Calculated properties

Crystal  Symmetry  Case  Functional  Remark  Result
Pd2In3  -  (100) film, about 11 Å thick  PBEsol  -  lattice parameter a 3.573 Å; unit-cell edge length b 7.282 Å; average nearest-neighbour interatomic distance 2.700 Å; separation of the outermost nuclei along the surface normal 9.674 Å
wolframite-type magnesium molybdate  -  (010) surface, 17.1 Å thick  HISS  -  IP 8.61 eV
Ta₅W₂  R-3m  neutral W vacancy defect (Vac_W), 28 atoms/cell  r2SCAN  -  near-Fermi-level density of states (DOS, window half-width ≈ 0.4 eV) 0.919 states/eV per atom
MgLaCu2  P63/mmc  (10-10) surface, 7.9 Å film  HSE03  -  calculated energy gap 0.00 eV
YCoRuGe₂  I-4m2  -  rev-vdW-DF2  doubtful: it includes the strain energy of another functional's geometry  formation energy -0.62 eV atom⁻¹
V4W  R-3m  -  LDA  -  near-Fermi-level density of states (DOS, window half-width ≈ 0.2 eV) 1.468 states/eV per atom
Mo₂Al  P-3m1  (10-11) surface, 4.4 Å thick  r2SCAN  -  E_surf 2.46 J/m2
IrRh₅Al₈  P2/m  -  r2SCAN  -  cell volume per atom 14.6 Å^3/atom